Calculated properties

NbNi2Cu2 (010) surface (Cmcm, orthorhombic) / RPBE (remark: on (010), C next to Cu, O to Cu and Nb) / DFT-RPBE energy of side-by-side CO2 dissociation products: 0.30 eV
AgMg15O16 (I4/mmm, tetragonal), face: (1 0 0) / r2SCAN / η_OER: 0.94 V / reaction Gibbs energy ΔG of the OH-to-O step: 1.93 eV / OH adsorption free energy: 2.17 eV
NbPd3 (Pmmn) / r2SCAN / formation enthalpy: -0.44 eV atom⁻¹
SrMgTaN3 (Cmcm) / r2SCAN / formation enthalpy: -1.33 eV atom⁻¹
MgHgS2 (P-4m2, tetragonal) / DD-r2SCANH with spin-orbit coupling / lowest direct band-to-band transition energy minus band gap in DD-r2SCANH: 0.00 eV
AcHf2NbN4 (R-3m, rhombohedral) / r2SCAN / atomic volume: 13.1 Å^3/atom
cubic perovskite SrSiO3 / HSE06 / calculated direct band gap: 5.41 eV / calculated band gap in the presence of spin-orbit coupling: 4.73 eV
Ni3Al2Ge2 (0001) surface (R-3m, rhombohedral), no spin / PBEsol / γ_surf: 0.61 J/m2
Ba2SF2 (P-3m1, trigonal) / r2SCAN+rVV10 / formation enthalpy: -3.50 eV atom⁻¹
Ta10Se5S14 (R3) / r2SCAN+rVV10 (remark: the magnetic order is undecided) / maximum local magnetic moment: 0.12 μ_B / saturation magnetization: 0.00 T / magnitude of the spin polarisation P at the Fermi energy: 41 % / energy change from FM to the most stable non-FM ordering: 0.0 meV per magnetic atom
Y2ScSi2 (P4/mbm) / r2SCAN / modulus of rigidity: 66 GPa / Young's modulus E: 158 GPa
TiMoGa6 (I4_1/amd, tetragonal) / r2SCAN / modulus of rigidity: 93 GPa / Young's modulus E: 226 GPa
RbNaDy2O4 (R-3m, rhombohedral) / r2SCAN / formation enthalpy: -3.02 eV atom⁻¹
BaGeC (Immm) / r2SCAN+rVV10 / B0: 56 GPa
Y3MgN (Pm-3m) / r2SCAN / theoretical density: 4.36 g/cc / E_hull (compound itself excluded from the hull): 2 meV atom⁻¹ / cohesion energy: 4.60 eV atom⁻¹ / total DOS at the Fermi energy: 0.78 per eV per atom
Li2PdGa (111) surface (F-43m, cubic), sites: 1 / RPA, on RPBE's structures / E_ads(H) from the RPA: -0.06 eV